Simulation summary

RPBE run on interstitial S at the asymmetric 52.2° grain boundary (3 -4 0)/(2 -11 10) (Σ75) in fcc Cu, site ranked 57 of 62 from the most stable by a learned potential, 1.04 solute atoms per nm² (remark: not checked against measurements; it moved off that site as it relaxed; may depend on the cell's size) finished: energy change on moving the solute from its most stable site in bulk Cu to this site (negative if bound) = -0.76 eV